Relaxed structures from a DFT study of Fe on In's site at the In core of the 90° Shockley partial in InP (F-43m)

They can include metastable forms and reference structures, such as a clean host or a free molecule. Learned potentials proposed many of the starting structures, and made any amorphous part.

The defect in the dipole's cell (FeIn287P288, charge -1, net moment 4 μB), relaxed in r2SCAN:
576
Lattice="20.4103 -20.5032 0.021 22.9027 20.5032 -0.0398 0 0 16.707" pbc="T T T"
P 11.418 -10.663 0.023
P 21.138 -7.261 0.003
P 28.303 -7.27 0
In 8.954 -6.355 0.017
In 23.548 -6.399 0
In 30.705 -6.442 0.022
P 30.781 -3.872 0.008
P 37.691 -3.935 -0.001
P 8.857 -3.802 0.017
P 23.695 -3.837 -0.005
In 3.964 -2.976 0.007
In 18.929 -2.977 -0.003
P 19.362 -0.446 -0.009
In 1.109 0.427 0.004
In 8.191 0.412 0.039
P 36.877 2.937 -0.007
P 22.064 2.992 -0.011
In 17.309 3.884 -0.005
In 24.479 3.865 -0.014
P 17.436 6.436 0.007
P 24.597 6.421 -0.007
P 31.883 6.362 0.039
In 12.689 7.2 0.021
In 19.816 7.274 -0.005
In 27.016 7.267 -0.001
In 34.307 7.257 -0.006
P 12.652 9.759 -0.012
P 19.84 9.829 0.001
P 27.054 9.828 -0.006
In 15.036 10.612 0.033
In 22.231 10.69 -0.01
In 29.472 10.69 0.008
P 22.182 13.25 -0.016
P 29.443 13.252 -0.014
In 17.388 14.017 -0.004
In 24.586 14.105 -0.021
In 19.636 17.491 -0.031
P 3.532 -0.439 0.068
P 14.916 3.196 0.109
In 31.864 3.783 0.113
P 15.004 13.166 0.086
In 14.534 0.663 0.216
In 33.183 -3.093 0.287
P 33.931 -0.619 0.901
In 12.049 0.659 1.49
P 36.004 -0.631 1.743
P 12.757 -3.71 1.931
In 12.675 -6.284 2.032
P 30.051 -0.501 2.005
In 25.385 0.447 1.99
In 40.846 0.448 2.04
P 11.595 3.127 2.02
In 6.767 3.89 2.036
Fe 13.805 3.928 2.048
In 9.08 7.267 2.029
In 23.222 17.51 2.05
P 22.839 20.057 2.048
P 17.624 -17.506 2.09
In 20.038 -16.647 2.095
P 19.913 -14.093 2.094
P 27.088 -14.064 2.067
In 15.031 -13.261 2.099
In 22.323 -13.242 2.092
P 15.037 -10.683 2.094
P 22.287 -10.684 2.088
P 29.451 -10.688 2.075
In 31.867 -9.918 2.084
In 10.216 -9.755 2.117
In 17.465 -9.818 2.096
In 24.688 -9.824 2.088
P 31.845 -7.374 2.091
P 17.517 -7.252 2.1
P 24.721 -7.267 2.086
P 10.234 -7.17 2.104
In 19.945 -6.4 2.092
In 27.122 -6.426 2.084
P 27.227 -3.865 2.075
P 5.222 -3.814 2.107
P 20.099 -3.841 2.096
In 36.513 -3.146 2.101
In 22.522 -2.965 2.079
In 29.624 -3.045 2.093
In 7.648 -2.909 2.142
In 15.28 -2.898 2.06
P 15.896 -0.419 2.12
P 22.947 -0.425 2.057
In 4.787 0.432 2.133
In 18.269 0.436 2.106
P 4.396 2.978 2.072
P 18.488 2.988 2.076
P 25.705 2.994 2.061
In 35.543 3.723 2.08
In 28.158 3.825 2.072
In 20.875 3.851 2.081
P 13.847 6.279 2.07
P 35.508 6.321 2.069
P 21 6.409 2.083
P 28.242 6.393 2.081
In 16.182 7.224 2.083
In 30.675 7.243 2.132
In 23.396 7.277 2.083
P 16.238 9.784 2.109
P 23.435 9.838 2.081
P 30.707 9.824 2.096
In 18.621 10.645 2.09
In 25.844 10.698 2.081
P 18.582 13.204 2.093
P 25.812 13.26 2.072
In 20.965 14.08 2.075
In 28.228 14.13 2.077
P 20.835 16.638 2.058
In 34.224 -6.55 2.22
P 7.237 -0.374 2.256
P 33.033 2.884 2.25
P 34.165 -4.008 2.407
In 32.352 0.414 2.65
P 12.332 -0.409 3.862
In 28.83 0.427 4.037
In 37.083 0.426 3.992
P 14.826 3.029 3.99
In 11.652 -2.863 4.089
P 26.446 -0.439 4.129
P 39.562 -0.439 4.057
P 36.849 2.971 4.15
P 7.894 3.104 4.139
In 17.229 3.817 4.135
In 39.289 3.84 4.131
In 10.304 3.917 4.06
P 10.265 6.469 4.117
In 12.686 7.227 4.106
P 24.436 16.648 4.142
In 19.635 17.523 4.133
P 21.23 -17.518 4.182
In 23.634 -16.661 4.184
P 16.276 -14.103 4.181
P 23.509 -14.107 4.18
In 25.909 -13.256 4.171
In 18.699 -13.244 4.18
P 11.422 -10.675 4.196
P 18.677 -10.684 4.178
P 25.855 -10.702 4.174
In 28.256 -9.88 4.165
In 13.835 -9.76 4.173
In 21.093 -9.83 4.177
P 21.14 -7.271 4.175
P 28.249 -7.335 4.173
P 13.862 -7.177 4.153
In 30.663 -6.604 4.184
In 16.312 -6.353 4.183
In 23.546 -6.403 4.171
In 9.033 -6.227 4.195
P 30.642 -4.076 4.165
P 37.701 -3.909 4.203
P 16.431 -3.792 4.188
P 23.687 -3.846 4.166
P 9.069 -3.624 4.2
In 3.938 -2.988 4.185
In 18.898 -2.957 4.177
In 26.091 -2.986 4.161
P 3.537 -0.446 4.176
P 19.36 -0.43 4.233
In 1.135 0.434 4.152
In 21.786 0.439 4.176
In 14.719 0.476 4.191
P 29.355 2.948 4.183
P 22.078 2.99 4.161
In 24.493 3.856 4.153
P 17.394 6.38 4.165
P 24.613 6.419 4.163
P 31.879 6.354 4.243
In 19.781 7.237 4.166
In 34.309 7.241 4.164
In 27.031 7.281 4.166
P 12.647 9.785 4.16
P 19.823 9.798 4.173
P 27.08 9.851 4.164
In 15.045 10.596 4.2
In 22.214 10.672 4.168
In 29.501 10.737 4.175
P 22.172 13.231 4.163
P 29.51 13.317 4.16
In 17.389 14.034 4.186
In 24.573 14.092 4.157
In 31.848 3.774 4.332
P 15.024 13.141 4.261
In 8.372 0.586 4.383
In 32.927 -3.131 4.487
P 32.254 -0.639 5.127
In 10.86 0.596 5.656
P 30.175 -0.634 5.948
P 36.121 -0.504 6.137
In 40.818 0.433 6.148
In 29.584 -3.13 6.237
In 25.358 0.461 6.245
P 11.429 3.044 6.169
P 18.452 2.984 6.229
In 13.837 3.836 6.168
In 20.86 3.837 6.238
In 28.125 3.855 6.244
P 13.829 6.401 6.225
In 9.079 7.266 6.208
In 23.393 7.263 6.248
P 25.802 13.242 6.243
In 20.968 14.09 6.247
In 28.216 14.108 6.241
P 20.832 16.651 6.225
In 23.221 17.522 6.228
P 22.848 20.073 6.195
P 17.6 -17.517 6.263
In 20.021 -16.66 6.268
P 19.903 -14.102 6.271
P 27.088 -14.068 6.273
In 22.315 -13.252 6.269
In 15.073 -13.218 6.27
P 15.053 -10.652 6.258
P 22.278 -10.692 6.268
P 29.452 -10.687 6.257
In 31.863 -9.905 6.27
In 10.218 -9.76 6.282
In 17.481 -9.808 6.265
In 24.679 -9.833 6.258
P 31.846 -7.356 6.293
P 24.707 -7.277 6.263
P 10.233 -7.175 6.279
P 17.53 -7.25 6.257
In 27.11 -6.454 6.263
In 19.954 -6.4 6.262
In 12.673 -6.29 6.265
P 27.191 -3.898 6.26
P 5.202 -3.843 6.264
P 20.106 -3.846 6.254
P 12.742 -3.709 6.271
In 36.504 -3.055 6.275
In 22.528 -2.974 6.257
In 7.615 -2.916 6.265
In 15.247 -2.893 6.296
P 6.994 -0.431 6.317
P 22.954 -0.437 6.26
In 4.627 0.426 6.298
In 18.111 0.44 6.303
P 4.389 2.984 6.258
P 25.686 3.005 6.252
In 35.637 3.846 6.279
In 6.772 3.883 6.25
P 20.992 6.398 6.252
P 28.232 6.415 6.262
P 35.557 6.406 6.255
In 16.22 7.229 6.256
In 30.662 7.269 6.307
P 16.238 9.785 6.291
P 23.43 9.825 6.253
P 30.702 9.842 6.271
In 18.627 10.638 6.261
In 25.84 10.681 6.252
P 18.591 13.194 6.264
In 34.235 -6.541 6.363
P 15.651 -0.361 6.409
P 33.218 2.94 6.432
P 34.189 -3.993 6.484
In 33.842 0.462 6.822
P 10.576 -0.431 8.034
In 29.128 0.434 8.191
In 37.358 0.403 8.17
In 25.901 -13.206 8.344
P 25.875 -10.655 8.348
In 28.282 -9.827 8.342
P 13.895 -7.225 8.33
P 16.483 -3.833 8.343
P 23.695 -3.837 8.349
In 18.928 -2.979 8.348
In 26.101 -2.961 8.342
In 11.272 -2.895 8.263
P 39.744 -0.454 8.281
P 19.361 -0.447 8.34
P 26.643 -0.432 8.259
In 21.763 0.444 8.326
P 36.878 2.937 8.347
P 7.936 2.983 8.325
P 22.06 2.993 8.333
P 29.39 2.976 8.311
P 14.988 3.112 8.321
In 10.301 3.89 8.269
In 17.364 3.894 8.337
In 24.476 3.865 8.336
In 39.293 3.855 8.326
P 10.254 6.439 8.299
P 24.596 6.42 8.344
In 12.661 7.235 8.31
In 19.824 7.276 8.344
In 34.306 7.256 8.348
P 12.647 9.782 8.334
P 27.052 9.827 8.347
In 22.232 10.69 8.342
P 22.182 13.249 8.337
P 29.441 13.25 8.339
In 17.389 14.019 8.347
In 24.586 14.105 8.332
P 24.454 16.662 8.315
In 19.636 17.491 8.322
P 21.22 -17.52 8.358
In 23.622 -16.659 8.361
P 16.28 -14.089 8.363
P 23.513 -14.099 8.357
In 18.703 -13.235 8.362
P 11.418 -10.664 8.377
P 18.675 -10.673 8.36
In 13.844 -9.793 8.354
In 21.092 -9.822 8.357
P 21.138 -7.261 8.357
P 28.303 -7.269 8.352
In 8.952 -6.361 8.37
In 16.335 -6.385 8.351
In 23.548 -6.399 8.353
In 30.706 -6.445 8.369
P 30.782 -3.874 8.36
P 37.691 -3.934 8.352
P 8.852 -3.808 8.37
In 3.964 -2.976 8.36
P 3.532 -0.439 8.421
In 1.109 0.428 8.357
In 8.188 0.409 8.391
P 17.436 6.44 8.351
P 31.883 6.362 8.392
In 27.015 7.266 8.352
P 19.839 9.829 8.354
In 15.04 10.615 8.378
In 29.471 10.688 8.361
P 15.004 13.168 8.438
In 14.549 0.601 8.548
In 31.864 3.782 8.466
In 33.183 -3.093 8.639
P 33.931 -0.619 9.254
In 12.061 0.6 9.821
P 36.003 -0.63 10.096
P 12.755 -3.712 10.285
In 25.385 0.447 10.342
P 17.626 -17.505 10.444
In 20.04 -16.647 10.45
P 19.914 -14.092 10.447
P 27.084 -14.061 10.42
In 22.324 -13.242 10.445
P 15.037 -10.682 10.449
P 22.287 -10.684 10.442
P 29.448 -10.683 10.428
In 31.861 -9.91 10.437
In 17.465 -9.816 10.45
In 24.689 -9.825 10.441
P 31.844 -7.368 10.444
P 24.722 -7.268 10.439
In 19.944 -6.399 10.446
In 27.123 -6.426 10.437
In 12.675 -6.288 10.386
P 27.228 -3.866 10.428
P 20.098 -3.84 10.449
In 22.522 -2.964 10.432
In 29.625 -3.047 10.446
In 15.283 -2.918 10.414
P 30.052 -0.503 10.358
P 22.946 -0.424 10.409
In 40.847 0.449 10.394
P 4.394 2.978 10.426
P 11.423 3.041 10.368
P 18.501 2.985 10.429
P 25.703 2.995 10.413
In 35.544 3.723 10.434
In 28.157 3.825 10.425
In 6.762 3.894 10.388
In 13.787 3.941 10.398
In 20.891 3.853 10.433
P 35.508 6.321 10.423
P 21.002 6.411 10.436
P 28.242 6.393 10.434
P 13.837 6.476 10.43
In 9.07 7.275 10.381
In 16.242 7.254 10.442
In 23.4 7.279 10.436
P 23.435 9.839 10.434
P 30.706 9.824 10.45
In 18.632 10.655 10.444
In 25.845 10.699 10.435
P 18.584 13.211 10.446
P 25.812 13.261 10.425
In 20.968 14.083 10.429
In 28.228 14.131 10.431
P 20.836 16.641 10.411
In 23.224 17.511 10.403
P 22.839 20.058 10.401
In 15.031 -13.261 10.453
In 10.216 -9.757 10.47
P 10.233 -7.172 10.457
P 17.516 -7.25 10.455
P 5.223 -3.813 10.461
In 36.513 -3.145 10.455
In 7.648 -2.909 10.496
P 15.906 -0.434 10.474
In 4.787 0.432 10.487
In 18.279 0.429 10.459
In 30.675 7.243 10.485
P 16.243 9.804 10.465
In 34.225 -6.549 10.573
P 7.239 -0.372 10.611
P 33.033 2.884 10.604
P 34.165 -4.007 10.761
In 32.352 0.414 11.004
P 12.323 -0.41 12.216
In 37.083 0.426 12.346
In 11.651 -2.872 12.447
P 39.562 -0.438 12.41
In 28.83 0.426 12.39
P 21.233 -17.517 12.537
In 23.638 -16.661 12.543
P 16.277 -14.102 12.534
P 23.509 -14.106 12.534
In 25.908 -13.256 12.529
In 18.699 -13.244 12.534
P 11.422 -10.675 12.55
P 18.677 -10.684 12.532
P 25.856 -10.702 12.528
In 28.255 -9.879 12.524
In 13.835 -9.759 12.528
In 21.093 -9.83 12.53
P 21.141 -7.271 12.528
P 28.249 -7.334 12.527
P 13.862 -7.176 12.508
In 30.664 -6.604 12.542
In 16.312 -6.352 12.54
In 23.546 -6.403 12.524
In 9.033 -6.228 12.549
P 30.642 -4.076 12.52
P 23.686 -3.846 12.519
In 3.939 -2.987 12.54
In 18.899 -2.958 12.532
In 26.091 -2.986 12.514
P 3.538 -0.445 12.531
P 26.446 -0.439 12.482
In 1.135 0.435 12.506
In 21.79 0.44 12.53
P 29.355 2.947 12.535
P 14.915 2.983 12.482
P 22.08 2.991 12.519
P 36.849 2.971 12.503
P 7.88 3.105 12.499
In 17.304 3.827 12.513
In 39.29 3.841 12.485
In 10.275 3.938 12.474
In 24.496 3.857 12.507
P 17.404 6.388 12.532
P 24.614 6.42 12.517
P 10.257 6.481 12.473
In 19.796 7.244 12.525
In 34.31 7.242 12.518
In 12.659 7.278 12.527
In 27.032 7.282 12.519
P 12.64 9.822 12.525
P 19.826 9.803 12.529
P 27.08 9.851 12.518
In 22.219 10.674 12.523
In 29.501 10.737 12.529
P 22.174 13.234 12.517
P 29.511 13.318 12.513
In 17.391 14.038 12.541
In 24.575 14.094 12.511
P 24.437 16.65 12.496
In 19.636 17.524 12.487
P 37.702 -3.907 12.557
P 16.43 -3.789 12.551
P 9.068 -3.625 12.555
P 19.363 -0.429 12.589
In 14.722 0.414 12.554
P 31.879 6.354 12.597
In 15.049 10.604 12.564
P 15.025 13.148 12.616
In 8.374 0.587 12.74
In 31.847 3.774 12.685
In 32.927 -3.13 12.841
P 32.254 -0.638 13.48
In 10.857 0.6 14.022
P 30.175 -0.634 14.302
P 36.121 -0.504 14.491
In 40.818 0.433 14.502
P 11.439 3.045 14.536
P 22.848 20.074 14.548
P 17.6 -17.517 14.616
In 20.021 -16.66 14.622
P 19.903 -14.102 14.625
P 27.087 -14.068 14.63
In 22.315 -13.251 14.623
In 15.073 -13.218 14.623
P 15.053 -10.652 14.611
P 22.278 -10.692 14.621
P 29.451 -10.686 14.614
In 31.862 -9.899 14.65
In 10.218 -9.759 14.636
In 17.481 -9.808 14.619
In 24.679 -9.832 14.613
P 24.707 -7.277 14.616
P 10.234 -7.173 14.634
P 17.53 -7.249 14.612
In 27.11 -6.454 14.618
In 19.955 -6.399 14.615
In 12.674 -6.285 14.621
P 27.191 -3.898 14.614
P 5.203 -3.842 14.618
P 20.106 -3.845 14.609
P 12.745 -3.703 14.63
In 29.584 -3.13 14.592
In 36.505 -3.054 14.629
In 22.528 -2.974 14.61
In 7.617 -2.913 14.622
P 22.954 -0.436 14.615
In 25.358 0.461 14.599
P 4.396 2.985 14.617
P 18.468 2.984 14.614
P 25.687 3.006 14.606
In 13.847 3.842 14.625
In 20.871 3.84 14.605
In 35.636 3.846 14.633
In 6.779 3.884 14.625
In 28.125 3.856 14.597
P 13.829 6.407 14.594
P 20.996 6.401 14.611
P 28.233 6.416 14.616
P 35.557 6.407 14.609
In 16.222 7.232 14.63
In 9.078 7.267 14.583
In 23.396 7.265 14.604
P 16.239 9.788 14.649
P 23.433 9.826 14.609
P 30.702 9.843 14.624
In 18.628 10.64 14.619
In 25.842 10.683 14.606
P 18.592 13.196 14.619
P 25.803 13.243 14.597
In 20.969 14.091 14.602
In 28.218 14.109 14.595
P 20.832 16.652 14.579
In 23.221 17.523 14.581
P 31.846 -7.352 14.654
In 34.235 -6.539 14.72
In 15.249 -2.881 14.663
P 6.995 -0.428 14.672
In 4.628 0.427 14.653
In 18.115 0.441 14.662
In 30.662 7.27 14.66
P 34.189 -3.992 14.838
P 15.653 -0.345 14.788
P 33.217 2.94 14.785
In 33.842 0.463 15.176
P 10.585 -0.415 16.402
In 29.128 0.434 16.545
In 37.358 0.403 16.524
In 11.277 -2.878 16.623
P 39.744 -0.455 16.634
P 26.643 -0.432 16.613
P 21.22 -17.52 16.712
In 23.621 -16.659 16.717
P 16.28 -14.089 16.716
P 23.513 -14.099 16.711
In 18.702 -13.235 16.715
In 25.901 -13.207 16.703
P 18.675 -10.674 16.712
P 25.874 -10.655 16.703
In 13.844 -9.792 16.707
In 21.092 -9.822 16.71
In 28.282 -9.828 16.701
P 13.896 -7.223 16.684
In 16.335 -6.382 16.705
P 16.484 -3.83 16.703
In 26.101 -2.961 16.695
In 21.762 0.444 16.682
P 7.964 2.986 16.69
P 29.39 2.977 16.665
In 10.345 3.881 16.676
In 39.292 3.855 16.679
P 10.265 6.435 16.655
P 24.454 16.662 16.669
